Ba2NiSn6 [Amm2] by DFT (r2SCAN) -> shear modulus of elasticity 25 GPa, E 63 GPa
SnHgK₂Se₄ [I4̄2m], (110) face by r²SCAN+rVV10 -> surface energy 0.35 J/m²
Y₂CaO₄ [Fd3̄m] by r²SCAN+rVV10 -> calculated density 4.27 g cm⁻³, signed distance to the hull of all other phases (positive above) 66 meV/atom, atomization energy per atom 6.85 eV atom⁻¹
Ag2HgSiSe3S [Cm] by r²SCAN+rVV10 -> shear modulus of elasticity 11 GPa, E 31 GPa
Ag₂Sr [Imma] by DFT (r2SCAN) -> shear modulus of elasticity 19 GPa, E 50 GPa
ilmenite-type zinc metatitanate by DD-r²SCANH with spin-orbit coupling -> calculated bandgap energy 5.36 eV; vs lab value: band gap = 3.1 eV
SiSeS [P2₁/c], substitutional chromium impurity at the silicon site (Cr_Si) by the study of a defect (r²SCAN+rVV10, against HSE06's band edges) -> defect formation energy for a midgap Fermi level, minimized over the allowed atomic chemical potentials 1.43 eV
Ba2V2O5 [P4/mmm], (101) surface by DFT (r2SCAN) -> work function Φ 1.68 eV
I-copper(I) tetrathiomolybdate by hybrid DFT (HSE06) -> calculated minimum direct band gap 2.28 eV, calculated E_g (with SOC) 1.91 eV
Ni₉MgLa₂ [R3m], (112̄6) face by DFT (r2SCAN) -> surface energy 1.60 J/m²
Zr2AuBe2 [P4/mbm] by DFT (r2SCAN) -> volume per atom 15.7 Å^3/atom
Tl2TiO3 [Pnma], start: r²SCAN by G0W0@r²SCAN -> smallest direct quasiparticle gap from G0W0 on top of r2SCAN 3.34 eV, difference between the direct and fundamental band gaps (G0W0 from r2SCAN) 0.00 eV
Ni7Pt5 [P2], neutral Pt vacancy, Pt-rich by DFT (r2SCAN) -> ΔE_f 1.57 eV
Re₅Ta₆Ti [Cmmm] by r²SCAN+rVV10 -> surface energy of the most stable facet and termination 2.89 J/m², WF of the most easily formed facet in its most stable termination 4.54 eV
calcium arsenide (Ca₃As₂) [R3̄c], (101̄4) face by DFT (r2SCAN) -> surface energy 0.73 J/m²
CsI₂ [I4/mmm], (100) face by r²SCAN+rVV10 -> surface energy 0.19 J/m²
Zr₄CN₃ [R3̄m], (011̄8) face by RPBE -> RPBE-calculated nitrogen adsorption energy ΔE_N* -0.11 eV
AuV2S4 [Cm] by r²SCAN+rVV10 -> calculated bandgap energy 0.00 eV
HfNb2Tc [Immm] by DFT (r2SCAN) -> shear modulus of elasticity 79 GPa, E 207 GPa
germanium diselenide (GeSe₂) [Fdd2], (111) face by DFT (r2SCAN) -> surface energy 0.15 J/m²
ScIn2S4 [Imma] by hybrid DFT (HSE06) -> calculated bandgap energy 0.00 eV
Ru₁₉Sr₅P₁₂ [P6̄2m] by DFT (r2SCAN) -> ΔE_f -0.70 eV atom⁻¹
OsSn₁₁Ba₄O₁₆ [P1] by DFT (r2SCAN) -> shear modulus of elasticity 18 GPa, E 45 GPa
magnesioferrite (magnesium ferrite), (100) face by r²SCAN+U -> E_ads(H) on an anion -1.08 eV